Simulation summary

- O–P bond scission of PO* to O* + P* over Ru(0001): harmonic transition-state theory on RPBE//rev-vdW-DF2 log10 k_fwd (s⁻¹) at 200 °C 1.7, log10 k_fwd (s⁻¹) at 300 °C 3.6, log10 k_fwd (s⁻¹) at 400 °C 4.9, lg(k_rev/s⁻¹) at 300 °C, site-normalised, unit coverages 0.3